1. amorphous InGaZnO4, O atom (bonded to 1 In, 1 Ga and 1 Zn; 2.98 Å from the defect) at an O vacancy (charge 0; the missing O was bonded to 2 In and 1 Zn; nearest metals Zn at 1.7 Å, In at 1.8 Å, In at 2.2 Å, Zn at 2.7 Å and Zn at 3.1 Å): LAK on r²SCAN geometries (remark: such values missed their lab check; a learned potential made the glass) electric quadrupole coupling constant C_Q of the O-17 nucleus 5.30 MHz